PBEsol run on individual Ir atom on an uncovered InAs(110) substrate (remark: the same calculation in r2SCAN+rVV10 missed its lab check on metal adatoms; the adatom is metastable, as it's lower once it enters or rearranges the surface; it lies within the top layers, so is no ordinary adatom) finished: Ead, free-atom reference (negative for exothermic adsorption) = -5.989 eV
HSE06 run on MgO [Fm-3m], N on O's site, charge +1, spin 1, about D3d symmetry, nucleus: N with 6 Mg at 2.22 Å, part of the defect and with the most spin finished: local p-channel spin population (PAW-sphere projection) = 1.016 electrons
r²SCAN with a full core hole run on a-InGaZnO4 (low density, 4.75 g/cc), O atom (neighbours Ga at 1.84 Å (which has 4 O), Zn at 1.88 Å (3 O), Ga at 1.98 Å (3 O); 3.1 Å from the defect) at an O vacancy (charge 0; the missing O was bonded to 1 Ga and 2 Zn; nearest metals Ga at 1.5 Å, Zn at 1.7 Å, Zn at 2.8 Å, In at 3.1 Å and Ga at 3.6 Å), 1 eV broadening, energy scale calibrated to ZnO's measured peak (remark: not checked against measurements; a learned potential made the glass) finished: peak absorption cross section at the oxygen K edge (1st peak out of 3) = 1.26 Mb, O K-edge absorption cross section at the 2nd of 3 peaks = 0.89 Mb, O K-edge absorption cross section at the 3rd of 3 peaks = 0.55 Mb
r²SCAN+rVV10 run on 1,3-diisopropyltriazene adsorbed on α-cristobalite SiO2(101) with 4.9 single silanols per nm², coverage 0.61 per nm², intact finished: energy cost of deforming the surface to its adsorbed geometry = 0.25 eV, deformation energy of the adsorbate = 0.03 eV, E_int between the deformed adsorbate and surface = -1.34 eV, nonlocal dispersion component of E_ads = -0.36 eV
r²SCAN+SOC + Boltzmann transport with a constant relaxation time run on tetragonal Cu2SrSb2 [No. 129], r2SCAN structure (remark: the same calculation in r2SCAN missed its lab check on Hall coefficients for a constant mean free path; so anisotropic that a polycrystal's value can lie far from the mean) finished: initial slope dρ_H/dB of the ordinary Hall resistivity for B ∥ a at 295 K (negative if electron-like) = 4.97 ×10⁻¹⁰ m³/C, ordinary weak-field Hall coefficient at 295 K with the field along the c axis (negative for electron-like carriers) = 1.30 ×10⁻¹⁰ m³/C, 295 K ordinary Hall coeff. (low field, avg. over directions, − for electrons, + for holes) = 3.75 ×10⁻¹⁰ m³/C
r²SCAN-D4//ωB97X-D3(BJ) run on gaseous AsI, name: arsenic monoiodide (remark: not checked against measurements; probably a little low, as the bonds to iodine come out too short) finished: vertical electron affinity = 1.31 eV, VDE (anion) = 1.46 eV
HSE06 run on zinc-blende AlP [F-43m], B on P's site, charge -2 finished: isotropic on-site force constant of B = 15.6 eV/Å²
harmonic transition-state theory on RPBE//rev-vdW-DF2 run on AlClI* → AlCl* + I* on Al/Rh-terminated RhAl(110) (remark: DFT didn't follow the whole path) finished: base-10 logarithm of the per-site reverse rate constant in s⁻¹ at 300 °C and unit coverages = 6.9
LC-ωPBE-D3(BJ)/SMD//B3LYP-D4 run on aqueous cleavage of the Si-O bond of Si(OH)2-O in the ring Si(OH)2O(Si(OH)2O) (a cluster model of strained SiO2) by HF with H3O⁺, 3 further explicit waters, etchant at 1 mol/L, its parts already together, associative path (remark: this method missed its lab check) finished: effective activation Gibbs energy at 25 °C (maximum rise above the lowest preceding minimum, reactants included) = 35.7 kJ mol⁻¹, log10 of the pseudo-first-order Eyring rate constant per bond in s⁻¹ at 25 °C and 1 mol/L preassociated etchant = 6.5
ωB97M-V//ωB97X-D3(BJ) run on gaseous CF3CF=CH2, name: 2,3,3,3-tetrafluoropropene (remark: the ion is at best metastable) finished: C 2p weight in the excess-electron MO of the relaxed anion = 79 %, F 2p weight in the excess-electron MO of the relaxed anion = 7 %, C 2s weight in the excess-electron MO of the relaxed anion = 5 %, excess-electron MO fraction outside the free atoms' occupied AO shells (optimized anion) = 8 %, root-mean-square (RMS) radius of the orbital occupied by the extra electron in the geometry-optimized anion = 1.9 Å
r²SCAN+rVV10 run on fluorinated monoclinic ZrO2(-111) surface at a F coverage of 18.0 nm⁻², ligand transfer F* + GeCl4 → Cl* + GeFCl3, which hands Cl to a top Zr atom (originally bonded to 5 F and 3 O), 1.33 nm² cell (remark: not checked against measurements; the starting site has a lower form; the surface is metastable, as it has a lower form) finished: E_ads before reaction (negative = bound) = -0.48 eV, net reaction energy including product desorption, relative to the separated reactants = 0.48 eV, E(adsorbed products) − E(separated reactants) = 0.28 eV, ΔE_des of the gaseous product = 0.19 eV
PBE0-D3(BJ) run on gas-phase reaction GeH2Et2 → GeH2Et + Et finished: d(Ge-C) to the leaving ligand in the reactant = 1.957 Å, total Mayer-Wiberg bond order to the leaving ligand = 0.93, relaxed force constant of the dissociating bond = 250 N/m, net charge on the dissociating ligand in the undissociated reactant from Bader analysis = -0.36 e, vertical electronic dissociation energy (unrelaxed fragments) = 353 kJ mol⁻¹